Simulation summary

According to LDA, PbBi (P-6m2) has a DOS within ~0.2 eV of EF of 0.533 states/eV per atom and an avg. Fermi velocity vF of 11.88 10⁵ m/s.

According to PBEsol, Ti2NBr (No. 187) ((0001) biaxial strain, ε = +1%) has a DOS within ~0.2 eV of EF of 0.588 states/eV per atom, an avg. Fermi velocity vF of 2.964 10⁵ m/s, a strain energy per atom of 2.947 meV atom⁻¹ and an average in-plane stress (tensile positive) of 3.534 GPa.

According to PBEsol, NbRuRhCo (Pmmm) (+1.5% biaxial strain in the (001) plane) has a DOS within ~0.2 eV of EF of 0.914 states/eV per atom, an avg. Fermi velocity vF of 3.931 10⁵ m/s, a strain energy per atom of 7.549 meV atom⁻¹ and an average in-plane stress (tensile positive) of 6.183 GPa.

According to PBEsol, Fe (No. 225) has a DOS within ~0.2 eV of EF of 1.638 states/eV per atom, an avg. Fermi velocity vF of 3.706 10⁵ m/s, a structural energy difference ΔE relative to the bcc phase of 77.01 meV atom⁻¹, a G_VRH of 197.9 GPa and a polycrystalline Young's modulus (Hill) of 493.9 GPa. In the lab, Fe (Im-3m) shows a shear modulus of 81.6 GPa (293 K). In the lab, Fe (ferrite, Im-3m) shows a Young's modulus of 206 GPa.